Simulation summary

Formula & Space group & Functional & Remark & Bulk modulus [GPa] \\
\hline
Cs3KSe2 & P-4m2 & PET-OMAD-S (machine-learned potential) & - & 15 \\
MgHfZn2 & Fm-3m & GGA-PBEsol & - & 93 \\
Ga5NAs4 & I-4, tetragonal & GGA-PBEsol & - & 83 \\
CdZnSnSe4 & I-4, tetragonal & GGA-PBEsol & - & 34 \\
In2SnS & I-42d & PET-OMat-S (machine-learned potential) & - & 35 \\
Sr2Ge3Al & P-6m2 & MACE-MPA-0 (machine-learned potential) & - & 41 \\
Mn2Hg2SeTe3 & P3m1 & GGA-PBEsol & not the ground state & 43 \\
Ca4SOF4 & C2/m & SevenNet-0 (machine-learned potential) & - & 72 \\
NbNi3 & P6_3/mmc, hexagonal & MACE-MPA-0 (machine-learned potential) & - & 226 \\
TaMoRhPt & Pmmm, orthorhombic & GGA-PBEsol & - & 287 \\
Pb7SSe5Te & R3m & GGA-PBEsol & - & 53 \\
SnSi3CGe3 & Pmm2, orthorhombic & GFN1-xTB (tight binding) & - & 88 \\
Sc3AlO & Pm-3m, cubic & r²SCAN & - & 109 \\
YPtAl & P-62m, hexagonal & GGA-PBEsol & - & 120 \\
delafossite AgAlO2 & R-3m & GGA-PBEsol & - & 171 \\
MgAg2TiSe4 & I-4, tetragonal & GGA-PBEsol & - & 55 \\